Within PBEsol, BaAg2HfTeS2Se in P1 is found to have a theoretical band gap Eg of 1.57 eV. InAl4As4Sb in I-4m2 (pressurized to 8 GPa) was studied in PET-OMat-S (machine-learned potential), where its average volume per atom equals 23.3 Å³/atom. HfZr2TiO8 in C222 ((010) plane strained biaxially by -1.5%) was studied in PBEsol, where its longest O–X distance (X = first-shell neighbor) equals 2.185 Å and its strain along the (010) plane normal equals 2.122 %. Mg2Zn2Se3Te in C2 was studied in PBEsol, where its average volume per atom equals 25.7 Å³/atom. Within r2SCAN+D3(BJ), PCl5 in P2_1/c is found to have an average of the 6 shortest interatomic distances from the P site of 2.411 Å. CdHfF6 in P4/mmm (-2.25% biaxial strain in the (001) plane) was studied in r2SCAN, where its lattice parameter a equals 4.095 Å, its lattice constant c equals 8.933 Å, its calculated density equals 4.488 g/cm^3, its mean nearest-neighbor separation equals 1.996 Å and its longest F–X distance (X = first-shell neighbor) equals 2.048 Å. Sc4Co3 in R-3m was studied in LDA, where its theoretical band gap Eg equals 0.00 eV. Sc2SbO2 in I4/mmm was studied in r2SCAN, where its average volume per atom equals 16.6 Å³/atom.